Computed values

PBE0-D3(BJ)/SMD//B3LYP-D4 with no outer waters and a literature proton hydration energy predicts that the ionization of [Pd(SO4)(H2O)3] in water to its conjugate base [Pd(SO4)(OH)(H2O)2]⁻ and H⁺ (ligand, in any protonation state: sulfate) (remark: the same calculation in ωB97M-V/SMD missed its lab check; the method's mean absolute error on like measurements is 4.1 log units) has an acid dissociation exponent at 25 °C of 4.6.
PBE0-D3(BJ)/SMD//B3LYP-D4 gives Si–Si bond oxidation by H2O2 in the presence of NH3 in water (SiH(SiH3)F-SiH3 cluster model of Si) (3 further explicit waters, etchant at 1 mol/L, its parts already together, multistep oxidation) (remark: this method missed its lab check) a ΔG‡ at 25 °C (maximum rise in G from the reactants or any prior minimum) of 36.9 kJ mol⁻¹ and a log10 of the reaction rate per bond in 1/s from the Eyring equation at 25 °C with the preassociated etchant complex at 1 M of 6.3.
DFT (r2SCAN) gives Br-substituted SnO2 (P42/mnm, 1.04% of the O sublattice, dopant concentration 5.7×10²⁰ cm⁻³) (periodic array of neutral dopants, at the undoped r2SCAN lattice, site symmetry mm2) (remark: not checked against measurements; another form is close in energy, and other methods may prefer it) a SOC correction to EF − EC in a rigid-band model of the pristine host at equal electron density of -0.001 eV.
rev-vdW-DF2 predicts that the band of the symmetric Si-C stretch of CH3 bonded to Si (mixed with the symmetric Si-O stretch of O bonded to two Si; one mode per cell) at the reacting site before the step O-SiMe3* + BCl3 → O-BCl2* + SiMe3Cl (earlier: SiMe3(NMe2) binds at O-H and loses NMe2 as HNMe2) on α-cristobalite SiO2(101) with 4.9 single silanols per nm² (1.6 nm² cell) has a mean bond distance of the stretching bonds of 1.871 angstrom.
r2SCAN with half a core hole predicts that an O atom (neighbours Zn at 1.89 Å (which has 3 O), Zn at 1.96 Å (4 O), Zn at 2.00 Å (4 O), Zn at 2.05 Å (4 O); 3.11 Å from the defect) at an O vacancy (charge 0; the missing O was bonded to 2 In and 2 Zn; nearest metals In at 1.5 Å, Zn at 1.9 Å, Zn at 2.4 Å, In at 2.5 Å and Zn at 2.9 Å) in non-crystalline In-Zn oxide of metal composition In:Zn = 1:2 (remark: such values missed their lab check; a learned potential made the glass; includes a lasting rearrangement of the glass) has a defect-induced shift of the same atom's O K-edge onset of -0.46 eV and a shift of the intensity-weighted mean energy of the O K-edge absorption vs. the same atom with the defect absent of -0.06 eV.
harmonic transition-state theory on r2SCAN+rVV10//rev-vdW-DF2 gives the reaction Ir(MeCp)(cod)* → Ir(cod)* + (MeCp)* on Ir(111) precovered with 7.4 O per nm² (1.61 nm² cell, cod: 1,5-cyclooctadiene) (remark: the same calculation in rev-vdW-DF2 missed its lab check on clean surfaces' barriers; any barrier to entering the layer is left out; DFT didn't follow the whole path; may be too fast, as any rise to the separated fragments isn't counted) a log10 of the probability of reaction per impinging gas molecule at 300 °C, provided the layer does not block it of -4.8.
PBEsol on HSE06 geometries predicts that Al on Hf's site next to Sc on Hf's site in HfZrO4 (Pc) (polar orthorhombic phase, Hf and Zr in alternate (001) planes, charge -1, spin 1/2, about C1 symmetry, nucleus: Zr with 7 O at 2.02 to 2.33 Å, 2.33 Å from the atom with the most spin) (remark: this charge is never the stable one) has a quadrupole interaction constant eQV_zz/h for zirconium-91 of -41.1 MHz and a Voronoi spin population of the atom of -0.006 electrons.
r2SCAN-D4/SMD//B3LYP-D4 gives the aqueous reaction HF + [Si(O)(OSiH3)3]⁻ → SiH3(OH) + [Si(O)F(OSiH3)2]⁻ (undissociated molecules at 1 mol/L in pure water, no explicit solvent) (remark: checked against only a few measurements; the continuum hydrates HF too weakly; continuum solvation is poor at so high a charge) a reaction Gibbs energy ΔrG at 25 °C of -39.2 kJ mol⁻¹.